With PBEsol ΔSCF on r2SCAN+rVV10 geometries, we obtain for a Cl atom (bonded to Ti, and to Ir of the surface; one of 3 alike) of intact adsorbed TiCl4 on pristine Ir(111) (surface coverage 0.98 nm⁻²) (remark: its lab check passed, but had no case like this) a Cl 2p3/2 binding energy (referenced to the Fermi level, calibrated to one measured line) of 198.25 eV.
With LC-ωPBE-D3(BJ)/SMD//B3LYP-D4, we obtain for the aqueous cleavage of the Si-O bond of Si(OH)3-OSO2OH (a cluster model of SiO2 in sulfuric acid) by H3PO4 (3 additional explicit water molecules, 1 M etchant, associative mechanism) (remark: this method missed its lab check) a Gibbs free energy barrier at 25 °C (largest rise from the reactants or any preceding minimum) of 37.0 kJ/mol and a log10 of the Eyring rate constant per bond (s⁻¹) at 25 °C and 1 M etchant of 6.3.